Calculations on the (001) surface of IrNi2 (space group I4/mmm) (15.4 Å film) with rVV10 (remark: doubtful: it includes the strain energy of another functional's geometry) yield a surface energy of 2.4 J/m².
Calculations on a (001)-oriented Hf2Mo2C3 surface (space group C2/m, no. 12) (slab thickness = 10.4 Å) with r2SCAN yield a surface energy of 2.4 J/m².
With r2SCAN, we obtain for a (100)-oriented ScRh2Si surface (space group I4/mmm, no. 139) (slab thickness = 8.2 Å) a surface energy of 1.6 J/m².
Calculations on the (110) surface of Ru2GeSn (space group P4/mmm) (6.5 Å film) with HSE06 (remark: doubtful: it includes the strain energy of another functional's geometry) yield a surface energy of 1.3 J/m².
With r²SCAN+SOC, we obtain for a (001)-oriented Ba2Sr3Ca4 surface (space group C2/m, no. 12) (slab thickness = 8.6 Å) (remark: doubtful: it includes the strain energy of another functional's geometry) a surface energy of 0.4 J/m².
With r2SCAN, we obtain for the (001) surface of Mg6Sn5Bi (space group Immm) (14.5 Å film) (remark: doubtful: the cells may differ in a second way, such as a distortion that only some of them made, so their differences needn't come from the stated change) a surface energy of 0.5 J/m².
Calculations on a (11-20)-oriented CsCaSbBr6 surface (space group P312, no. 149) (slab thickness = 14.7 Å) with r2SCAN yield a surface energy of 0.2 J/m².
Calculations on the (110) surface of MnCo2Al3 (space group P4/mmm) (4.0 Å film) with PBEsol yield a surface energy of 2.3 J/m².